{"formula": "strontium selenite", "sg": "P21/c, #14", "xc": "r2SCAN + spin-orbit coupling", "r2SCAN band gap with spin-orbit coupling [eV]": 4.86}
{"formula": "RbPdIO6", "sg": "P312, #149", "xc": "r2SCAN + spin-orbit coupling", "r2SCAN band gap with spin-orbit coupling [eV]": 2.00}
{"formula": "LaAgTe2", "sg": "P21/c", "xc": "r2SCAN + spin-orbit coupling", "r2SCAN band gap with spin-orbit coupling [eV]": 1.48}
{"formula": "CsPdH", "sg": "Cmcm", "xc": "r2SCAN + spin-orbit coupling", "r2SCAN band gap with spin-orbit coupling [eV]": 1.40}
{"formula": "RbLiZnSe2", "sg": "I-4m2, #119", "xc": "r2SCAN + spin-orbit coupling", "r2SCAN band gap with spin-orbit coupling [eV]": 2.34}
{"formula": "Ba2HfSe4", "sg": "P21/m", "xc": "r2SCAN + spin-orbit coupling", "r2SCAN band gap with spin-orbit coupling [eV]": 2.45}
{"formula": "CsCaPSe4", "sg": "P21/m, #11", "xc": "r2SCAN + spin-orbit coupling", "r2SCAN band gap with spin-orbit coupling [eV]": 1.99}
{"formula": "K2BaCd2H8", "sg": "R-3m", "xc": "r2SCAN + spin-orbit coupling", "r2SCAN band gap with spin-orbit coupling [eV]": 3.83}
{"formula": "NaSrBO3", "sg": "P21/c", "xc": "r2SCAN + spin-orbit coupling", "r2SCAN band gap with spin-orbit coupling [eV]": 4.60}
{"formula": "strontium nitride bromide", "sg": "P63/mmc, #194", "xc": "r2SCAN + spin-orbit coupling", "r2SCAN band gap with spin-orbit coupling [eV]": 2.36}
{"formula": "KNaTeF6", "sg": "P312, #149", "xc": "r2SCAN + spin-orbit coupling", "r2SCAN band gap with spin-orbit coupling [eV]": 4.21}
{"formula": "AgSnSeF", "sg": "P4/nmm, #129", "xc": "r2SCAN + spin-orbit coupling", "r2SCAN band gap with spin-orbit coupling [eV]": 1.20}
{"formula": "Y3O3S", "sg": "R-3, #148", "xc": "r2SCAN + spin-orbit coupling", "r2SCAN band gap with spin-orbit coupling [eV]": 0.94}
{"formula": "Cs2PtBr4Cl2", "sg": "I4/mmm, #139", "xc": "r2SCAN + spin-orbit coupling", "r2SCAN band gap with spin-orbit coupling [eV]": 1.40}
{"formula": "Li3PoO3(OH)", "sg": "P21/m", "xc": "r2SCAN + spin-orbit coupling", "r2SCAN band gap with spin-orbit coupling [eV]": 3.62}
{"formula": "C6H13ClN2", "sg": "Cmc21, #36", "xc": "r2SCAN + spin-orbit coupling", "r2SCAN band gap with spin-orbit coupling [eV]": 5.22}
{"formula": "FrAl(SO4)2", "sg": "P-3, #147", "xc": "r2SCAN + spin-orbit coupling", "r2SCAN band gap with spin-orbit coupling [eV]": 6.25}
{"formula": "C8H12N2O3", "sg": "P-1, #2", "xc": "r2SCAN + spin-orbit coupling", "r2SCAN band gap with spin-orbit coupling [eV]": 3.27}
{"formula": "HfTeS4", "sg": "P2/m", "xc": "r2SCAN + spin-orbit coupling", "r2SCAN band gap with spin-orbit coupling [eV]": 1.17}
{"formula": "beta-LiRhO2", "xc": "r2SCAN + spin-orbit coupling", "r2SCAN band gap with spin-orbit coupling [eV]": 1.85}
{"formula": "Ca4Te3Br2", "sg": "C2/m, #12", "xc": "r2SCAN + spin-orbit coupling", "r2SCAN band gap with spin-orbit coupling [eV]": 2.31}
{"formula": "Na4PbGe2Se6", "sg": "C2", "xc": "r2SCAN + spin-orbit coupling", "r2SCAN band gap with spin-orbit coupling [eV]": 1.69}
{"formula": "Ba6RhAs2Br3", "sg": "C2/m", "xc": "r2SCAN + spin-orbit coupling", "r2SCAN band gap with spin-orbit coupling [eV]": 1.77}
{"formula": "Bi2CdO6", "sg": "P321, #150", "xc": "r2SCAN + spin-orbit coupling", "r2SCAN band gap with spin-orbit coupling [eV]": 0.19}